First-principles data

CHOH* on N(CH3)2-precovered Mo(321), 3.6 N(CH3)2 nm⁻², cell cross-section 1.11 nm^2 | rev-vdW-DF2 (remark: an adsorbed state may be short-lived) | shortest C-Mo distance (adsorbate C, surface Mo) 2.11 Å | shortest H-Mo distance (adsorbate H, surface Mo) 2.06 Å | shortest O-Mo distance (adsorbate O, surface Mo) 2.36 Å | intra-adsorbate C–H bond length 1.15 Å | intra-adsorbate C–O bond length 1.44 Å | intra-adsorbate O–H bond length 1.00 Å